Computed values

## cleavage of the Si–O bond by aqueous F⁻ in the SiF3-OSiH3 cluster model of SiO2, no further explicit waters, etchant at 1 mol/L, associative path
r2SCAN-D4/SMD//B3LYP-D4 results
remark: this method missed its lab check; with so few waters the separated reactants lie too high, so the etchant seems too reactive
Gibbs energy of the reactant complex relative to the separated reactants (25 °C): 14.0 kJ/mol
Gibbs energy of the intermediate relative to the separated reactants (adduct, 25 °C): -120.9 kJ/mol
Gibbs energy of the product complex relative to the separated reactants (25 °C): 21.7 kJ/mol